DFT results

Compound & Case & Method & Remark & Oxygen-17 quadrupolar coupling C_Q [MHz] & η$_Q$ \\
\hline
low-density a-InGaZnO$_4$ model with ρ = 5.24 g·cm⁻³ & O atom (bonded to 2 Ga and 1 Zn at 1.82 to 1.97 Å), defect-free, quenched sample 8 & r²SCAN & such values missed their lab check; a learned potential made the glass & 4.67 & 0.67 \\